Calculations on Pb_{As} (9-fold site) in YRu6As4 (P-6m2) (site fraction 1/12) with r2SCAN+SOC (remark: doubtful: it includes the strain energy of another functional's geometry) yield a substitution energy of 3.3 eV. Calculations on a freestanding sheet of As2Se3 (P-3m1) (2 monolayers) with rVV10 yield a mean electron mass of 0.09 electron masses. With r2SCAN+rVV10, we obtain for the (10-10) surface of Sr2Au3Ga6 (P-62m) (20.3 Å film) (remark: doubtful: it includes the strain energy of another functional's geometry) a surface energy of 1.0 J/m². Calculations on Sr2NiPoO6 (C2/m) with PBEsol0 yield a calculated widest gap near the Fermi level of 1.076 eV and a calculated gap between filled and empty levels of 1.076 eV. Calculations on Mg2FeCu7In2 (Cmm2) (dopants close together) with HSE12s (remark: doubtful: it includes the strain energy of another functional's geometry) yield an interaction energy of the pair (negative for attraction) of -0.175 eV. With HISS+SOC, we obtain for the (11-20) surface of MgCd2SSe2 (P3m1) (9.7 Å film) an electron affinity of 4.5 eV. Calculations on Ti5RhPd4 (P4/mmm) with PBEsol yield a volume of 15 Å³ per atom. With PBEsol, we obtain for Mg_{i}^0 in Mg3MoO6 (R-3) (40-site supercell) a calculated widest gap near the Fermi level of 2.569 eV and a calculated gap between filled and empty levels of 0.000 eV. With r2SCAN+SOC, we obtain for Sr15CaSb4As4 (Imm2) a density of states within about 0.4 eV of the Fermi level of 0.459 states/eV per atom. Calculations on Rh3Cu3Ni2 (Amm2) with rMS-RPBEl (remark: doubtful) yield a net moment of 0.4 μB per atom. Calculations on Be_{Ge} in Cr3Si-type V3Ge (site fraction 1/8) with MACE-MPA-0 (machine-learned potential) yield a substitution energy of 0.9 eV. Calculations on the (100) surface of HfTi4MoN6 (C2/m) (13.6 Å film) with OFR2 yield a work function of 3.4 eV.